DFT results

crystal, space group, system, functional, remark, result
PdPrP, P6_3/mmc, electrons, HSE, -, Seebeck coefficient at 900 K and a carrier concentration of 1e+18 cm⁻³ -19 μV K⁻¹; Seebeck coefficient at 900 K and a carrier concentration of 1e+19 cm⁻³ -19 μV K⁻¹; Seebeck coefficient at 900 K and a carrier concentration of 1e+20 cm⁻³ -20 μV K⁻¹; Seebeck coefficient at 900 K and a carrier concentration of 1e+21 cm⁻³ -27 μV K⁻¹
KNaTeO3·3H2O, P31c, electrons, r2SCAN + SOC, -, Seebeck coefficient at 900 K and a carrier concentration of 1e+18 cm⁻³ -742 μV K⁻¹; Seebeck coefficient at 900 K and a carrier concentration of 1e+19 cm⁻³ -543 μV K⁻¹; Seebeck coefficient at 900 K and a carrier concentration of 1e+20 cm⁻³ -345 μV K⁻¹; Seebeck coefficient at 900 K and a carrier concentration of 1e+21 cm⁻³ -144 μV K⁻¹
Ba3Sb2O, Pbam, electrons, HSE06 + SOC, -, Seebeck coefficient at 900 K and a carrier concentration of 1e+18 cm⁻³ -371 μV K⁻¹; Seebeck coefficient at 900 K and a carrier concentration of 1e+19 cm⁻³ -477 μV K⁻¹; Seebeck coefficient at 900 K and a carrier concentration of 1e+20 cm⁻³ -290 μV K⁻¹; Seebeck coefficient at 900 K and a carrier concentration of 1e+21 cm⁻³ -107 μV K⁻¹
Au5Rb7O2, Immm, holes, r2SCAN + SOC, "The undoped crystal's own electrons and holes change the coefficient by 10 μV/K or more up to 10¹⁸ per cm³ at 600 K and up to 10²⁰ at 900 K, and the second set's often at heavier doping and lower temperature too. Those values, of which some even have their sign reversed, hang on the gap, and on giving electrons and holes the same relaxation time. r2SCAN usually makes a gap too narrow", Seebeck coefficient at 900 K and a carrier concentration of 1e+18 cm⁻³ -430 μV K⁻¹; Seebeck coefficient at 900 K and a carrier concentration of 1e+19 cm⁻³ -101 μV K⁻¹; Seebeck coefficient at 900 K and a carrier concentration of 1e+20 cm⁻³ 306 μV K⁻¹; Seebeck coefficient at 900 K and a carrier concentration of 1e+21 cm⁻³ 115 μV K⁻¹
Zr3La4O12, P-1, electrons, HSE06 + SOC, -, Seebeck coefficient at 900 K and a carrier concentration of 1e+18 cm⁻³ -716 μV K⁻¹; Seebeck coefficient at 900 K and a carrier concentration of 1e+19 cm⁻³ -518 μV K⁻¹; Seebeck coefficient at 900 K and a carrier concentration of 1e+20 cm⁻³ -320 μV K⁻¹; Seebeck coefficient at 900 K and a carrier concentration of 1e+21 cm⁻³ -126 μV K⁻¹
NH4LiPO3F, P2_1/c, electrons, HSE06 + SOC, -, Seebeck coefficient at 900 K and a carrier concentration of 1e+18 cm⁻³ -554 μV K⁻¹; Seebeck coefficient at 900 K and a carrier concentration of 1e+19 cm⁻³ -357 μV K⁻¹; Seebeck coefficient at 900 K and a carrier concentration of 1e+20 cm⁻³ -172 μV K⁻¹
Si5O25P6, R-3, holes, r2SCAN + SOC, "The holes are so heavy that they may hop rather than move in bands, which the calculation assumes", Seebeck coefficient at 900 K and a carrier concentration of 1e+18 cm⁻³ 807 μV K⁻¹; Seebeck coefficient at 900 K and a carrier concentration of 1e+19 cm⁻³ 608 μV K⁻¹; Seebeck coefficient at 900 K and a carrier concentration of 1e+20 cm⁻³ 410 μV K⁻¹; Seebeck coefficient at 900 K and a carrier concentration of 1e+21 cm⁻³ 209 μV K⁻¹
Hg3Te2Br2, I2_13, electrons, HSE06 + SOC, -, Seebeck coefficient at 900 K and a carrier concentration of 1e+18 cm⁻³ -649 μV K⁻¹; Seebeck coefficient at 900 K and a carrier concentration of 1e+19 cm⁻³ -451 μV K⁻¹; Seebeck coefficient at 900 K and a carrier concentration of 1e+20 cm⁻³ -258 μV K⁻¹; Seebeck coefficient at 900 K and a carrier concentration of 1e+21 cm⁻³ -103 μV K⁻¹
Sn2Rb2O3, R-3m, electrons, HSE06 + SOC, -, Seebeck coefficient at 900 K and a carrier concentration of 1e+18 cm⁻³ -572 μV K⁻¹; Seebeck coefficient at 900 K and a carrier concentration of 1e+19 cm⁻³ -378 μV K⁻¹; Seebeck coefficient at 900 K and a carrier concentration of 1e+20 cm⁻³ -205 μV K⁻¹; Seebeck coefficient at 900 K and a carrier concentration of 1e+21 cm⁻³ -87 μV K⁻¹
AgGeNbO5, C2/c, holes, HSE06 + SOC, "The holes are so heavy that they may hop rather than move in bands, which the calculation assumes", Seebeck coefficient at 900 K and a carrier concentration of 1e+18 cm⁻³ 825 μV K⁻¹; Seebeck coefficient at 900 K and a carrier concentration of 1e+19 cm⁻³ 627 μV K⁻¹; Seebeck coefficient at 900 K and a carrier concentration of 1e+20 cm⁻³ 428 μV K⁻¹; Seebeck coefficient at 900 K and a carrier concentration of 1e+21 cm⁻³ 228 μV K⁻¹
GaMgAgF6, P-31c, electrons, r2SCAN + SOC, -, Seebeck coefficient at 900 K and a carrier concentration of 1e+18 cm⁻³ -557 μV K⁻¹; Seebeck coefficient at 900 K and a carrier concentration of 1e+19 cm⁻³ -360 μV K⁻¹; Seebeck coefficient at 900 K and a carrier concentration of 1e+20 cm⁻³ -177 μV K⁻¹
Nb2LaRbO7, Imma, holes, HSE06 + SOC, "The holes are so heavy that they may hop rather than move in bands, which the calculation assumes", Seebeck coefficient at 900 K and a carrier concentration of 1e+18 cm⁻³ 848 μV K⁻¹; Seebeck coefficient at 900 K and a carrier concentration of 1e+19 cm⁻³ 650 μV K⁻¹; Seebeck coefficient at 900 K and a carrier concentration of 1e+20 cm⁻³ 452 μV K⁻¹; Seebeck coefficient at 900 K and a carrier concentration of 1e+21 cm⁻³ 256 μV K⁻¹